{"formula": "CuGaSeTe", "case": "sheet", "xc": "WC", "calculated energy band gap [eV]": 0.00}